{"formula": "alpha-quartz germanium dioxide", "sg": "P3₁21", "case": "defect pair of Ge-site Al and Ge-site Y, charge -1, spin 1/2, about C1 symmetry, nucleus: Ge with 4 O at 1.71 to 1.75 Å, 3.58 Å from the atom with the most spin", "xc": "PBEsol on HSE06 geometries", "⁷³Ge quadrupolar coupling constant [MHz]": 20.0, "N↑ − N↓ in the atom's Voronoi cell [electrons]": 0.000}